We ran r2SCAN-D4//ωB97X-D3(BJ) on gaseous Sn(Me-amd)2 (name: bis(N,N'-dimethylacetamidinato)tin) (remark: not checked against measurements) and found that its vertical IP is 6.70 eV and its adiabatic ionization energy (AIE) is 6.51 eV.
When an O atom (bonded to 2 Ga and 1 Zn; 2.89 Å from the defect) at an O vacancy holding two H (charge +2; as one H on metal and a hydroxyl; the missing O was bonded to 2 Ga and 1 Zn; nearest metals Zn at 1.7 Å, Ga at 1.8 Å, Ga at 3.0 Å, Ga at 3.1 Å and Ga at 3.6 Å) in amorphous GaZnO_x (Ga/Zn = 1/1) is calculated with r²SCAN (remark: such values missed their lab check; a learned potential made the glass; includes a lasting rearrangement of the glass), the ¹⁷O quadrupolar coupling constant C_Q is 5.65 MHz and the EFG asymmetry parameter η is 0.32.
When the 6-cation-layer free-standing (0001) slab of hexagonal wurtzite ZnO (P63mc) (2×2 supercell, 2 OH⁻ adsorbed on the positive surface and as many H⁺ on the negative surface per 36 Å² cell) is calculated with PBEsol on r2SCAN+rVV10 geometries (remark: not checked against measurements; the bare film is only metastable), the formation energy per pair of surface charges from the clean film and H$_{2}$O (negative when energetically favoured) is -2.694 eV.
We ran optB88-vdW on rev-vdW-DF2 geometries on an ordered monolayer of the phosphonic acid C11H26NO3P (R-PO(OH)2 → RPO3H* + ½ H2, R = 11-aminoundecyl) on bare Pt(111) (3.75 molecules per nm², 1 per cell) (remark: not checked against measurements; noisy by about 0.05 eV) and found that its work function of the bare surface is 6.00 eV.
We ran r²SCAN on an O atom (bonded to 2 Ga and 1 Zn at 1.85 to 2.01 Å) in amorphous phase of In-Ga-Zn-O with 2:3:1 cation stoichiometry (defect-free quenched configuration #5) (remark: such values missed their lab check; a learned potential made the glass) and found that its ¹⁷O quadrupolar coupling constant C_Q is 6.07 MHz and its EFG asymmetry parameter η is 0.79.
When C diffusion in the W bulk is calculated with r²SCAN (remark: this method missed its lab check), the activation energy of diffusion, E$_{a}$, with any defect formation energy included is 1.61 eV.
We ran HSE06 on r2SCAN geometries on an O atom (bonded to 1 In and 2 Ga; 2.66 Å from the defect) at an O vacancy holding two H (charge 0; as two H on metals; the missing O was bonded to 2 In and 1 Ga; nearest metals Ga at 2.0 Å, In at 2.0 Å, In at 2.2 Å, Ga at 3.2 Å and Ga at 3.4 Å) in amorphous phase of In-Ga-Zn-O with 3:2:1 cation stoichiometry (remark: such values missed their lab check; a learned potential made the glass) and found that its ¹⁷O quadrupolar coupling constant C_Q is 5.82 MHz.
When an In atom (bonded to 5 O; 3.87 Å from the defect) at an O vacancy holding one H (charge -1; as H on metal; the missing O was bonded to 3 Ga; nearest metals Ga at 1.6 Å, In at 2.2 Å, Ga at 2.3 Å, Ga at 2.9 Å and Ga at 3.4 Å) in amorphous InGaO_x (In/Ga = 1/2) is calculated with r²SCAN (remark: such values missed their lab check, which had only other elements; a learned potential made the glass; metals trap two of the electrons, and in HSE06 such forms are almost never as stable as charge +1; the sign means little, as η is near 1), the ¹¹⁵In NMR quadrupolar coupling parameter C_Q is 311 MHz and the EFG asymmetry parameter η is 0.93.
We ran HSE06 ΔSCF on r2SCAN+rVV10 geometries on a C atom (bonded to 2 C and N) of intact adsorbed aniline on bare (10$\bar{1}$0) β-Si$_{3}$N$_{4}$ (surface coverage 0.76 nm⁻²) (remark: not checked against measurements; at best metastable, as a reacted form is lower; a bond of the surface opens; less sure, as electrons probably drifted into a level that the hole pulls down) and found that its C 1s core-level shift relative to C bonded to N and 2 C in gas-phase aniline is 1.71 eV.
We ran r²SCAN on Pca2₁ HfO$_{2}$ with 6.25% Mg on cation sites, compensated by vacancies on 3.12% of O sites (Hf$_{30}$Mg$_{2}$O$_{62}$ SQS supercell, one configuration, matched to the polar phase's (111) plane at 0% biaxial strain, own lowest-energy orientation) (remark: not checked against measurements) and found that its energy relative to the polar o-phase (Pca2_1) film is 0.0 meV per formula unit.
We ran ωB97M-V//ωB97X-D3(BJ) on the gas-phase dissociation VCl3(NHtBu) → VCl2(NHtBu) + Cl (remark: not checked against measurements) and found that its bond dissociation energy (BDE) at 0 K is 3.13 eV.
We ran optB86b-vdW on a SnSSe (Se-Sn-S from the bottom) on SnSe$_{2}$ bilayer with the SnSe$_{2}$ layer on AbC and the SnSSe layer on CbA sites (stacking order: bottom → top, anions: uppercase, in-plane lattices: strained to match) (remark: not checked against measurements) and found that its electrostatic potential jump from the vacuum below to the vacuum above is -320.1 mV.
When intact adsorbed N2H4 on hydroxylated anatase TiO$_{2}$(001) at a terminal OH coverage of 4.7 nm⁻² (surface coverage 0.78 nm⁻²) is calculated with r2SCAN on r2SCAN+rVV10 geometries (remark: the real surface's full reconstruction is left out), the change in the vacuum energy level from the adsorbate-free to the adsorbate-covered surface is -0.88 eV.
We ran r2SCAN on HSE06 geometries on La on Zr's site next to Si on Zr's site in monoclinic ZrO2 (P21/c) (charge 0, spin 1/2, about C1 symmetry, nucleus: Zr with 7 O at 2.08 to 2.27 Å, 2.27 Å from the atom with the most spin) (remark: a lower, rearranged state exists; the isotropic part is numerically unsure by about 3 MHz; the isotropic part lacks core polarization; in a test radical the isotropic part was over 25% off the all-electron value) and found that its ⁹¹Zr isotropic hyperfine coupling constant is 9.52 MHz.
We ran HSE06 on a regular Si-Si bond with added Cl near the interface of SiO2 on Si0.75Ge0.25(001) strained to Si (1.6 Å into the Si0.75Ge0.25 from interface 1) (remark: one site in one model; the passivant doesn't stay bonded at the defect; the defect moves or rebonds away from this site; its depth differs with its charge) and found that its total spin magnetic moment (q = 0) is 1 μ_B, its minimum bond length at the Cl atom (Cl–Si bond), charge state 0 is 2.066 Å, its intrinsic atomic orbital (IAO) partial charge of Cl in charge state 0 is -0.26 e and its maximum on-site spin moment from Hirshfeld partitioning, on Ge, charge state 0 is 0.51 μ_B.
We ran r2SCAN+rVV10 on r2SCAN geometries on brittle cleavage parallel to the (110) crystallographic plane of strontium oxide SrO (Fm$\bar{3}$m) (cleavage across an interplanar gap of 1.82 Å, exposing Sr and O atoms on each side) (remark: not checked against measurements) and found that its relaxed W$_{sep}$ (1×1 cell, total for the two surfaces) is 2.93 J/m², its rigid W$_{sep}$ (both faces together, unrelaxed) is 3.31 J/m² and its maximum traction under rigid separation (estimated at the r2SCAN peak-traction opening) is 17.7 GPa.